DFT results

| Compound | Space group | Case | Functional | Surface energy γ [J/m^2] |
|---|---|---|---|---|
| LaAl2C2 | P-3m1 | (10-11) surface, 5.5 Å film | r2SCAN meta-GGA | 1.31 |